First-principles data

* monoclinic AsBaBi (space group P21/m, #11): HSE06 calculated bandgap 0.00 eV
* NiAuAl2 (space group P3m1): rSCAN calculated bandgap 0.00 eV
* hexagonal C2InNb4S (space group P-6m2, #187): HSE06 calculated bandgap 0.00 eV
* MoZn2Ga (space group P4/mmm): r2SCAN calculated bandgap 0.00 eV
* rhombohedral CaCd2Se4Zn (space group R3m, #160), at 2 GPa: DSH+SOC calculated bandgap 2.26 eV
* monoclinic O4TeZn (space group P2/c, #13): DD-PBE0+SOC calculated bandgap 3.53 eV
* hexagonal GaO (space group P63mc, #186): WC calculated bandgap 0.00 eV
* AlSiO3 (space group P-31m): HSE06 calculated bandgap 6.82 eV
* tetragonal AgAl3Ba (space group I4mm, #107): HSE06 calculated bandgap 0.00 eV
* HfRuI6 (space group P-31m): LDA calculated bandgap 1.05 eV
* orthorhombic CdPb2S3 (space group Immm, #71), +1.6% biaxial strain in the (001) plane, other dimensions held: DD-RSH-CAM calculated bandgap 1.17 eV
* SrPb2O2I2 (space group C2/m), +3% biaxial strain in the (001) plane, other dimensions held: DD-r²SCANH+SOC calculated bandgap 3.88 eV
* orthorhombic ordered In0.5Al0.5P0.5As0.5 (space group Pmm2, #25), -0.75% uniaxial strain along [001]: GW (G₀W₀@HSE06) calculated bandgap 1.91 eV
* rhombohedral S2Sn (space group R-3m, #166), +1.6% biaxial strain in the (0001) plane: PBEsol calculated bandgap 1.14 eV; vs experiment: unstrained S2Sn (P-3m1): band gap 2.2 eV (298 K, direct)
* tetragonal Al2MoPt (space group P4/mmm, #123), -1% biaxial strain in the (001) plane: HSEsol+SOC calculated bandgap 0.00 eV
* rhombohedral ordered Cd0.4Zn0.6Se (space group R3m, #160): AM05 calculated bandgap 0.70 eV